Crystal  Symmetry  Functional  Result
CsAgCdBr4  P21/m  HSE06  calculated least direct gap 3.34 eV; calculated band gap with spin-orbit coupling 3.30 eV
SrMgNiGe2  I-4m2  r²SCAN  permittivity at 633 nm (ε1) 5.7; permittivity at 633 nm (ε2) 15
full-Heusler ScPd2Pb  -  r²SCAN  permittivity at 633 nm (ε1) -4.6; permittivity at 633 nm (ε2) 10
TKPP  P63/mmc  r²SCAN shifted to the HSE06 gap  onset of direct absorption at 1 per μm 6.97 eV; calculated onset above band gap 1.54 eV; onset of direct absorption at 10 per μm 8.39 eV; direct absorption at 589 nm 0.00 per μm; efficiency of an ideal solar cell 0.5 μm thick by direct absorption 0.0 %